First-principles data

According to GGA-PBEsol, cubic elemental iron (space group Im-3m) (pure shear stress on the (123) plane in the [11-1] direction) has a magnetic moment (per 1-atom cell, at 0% shear strain) of 2.1 μB, a magnetic moment (per 1-atom cell, at 1.4% shear strain) of 2.1 μB, a magnetic moment (per 1-atom cell, at 3.5% shear strain) of 2.1 μB, a magnetic moment (per 1-atom cell, at 7% shear strain) of 2.11 μB, a magnetic moment (per 1-atom cell, at 10.5% shear strain) of 2.13 μB and a magnetic moment (per 1-atom cell, at 14% shear strain) of 2.17 μB.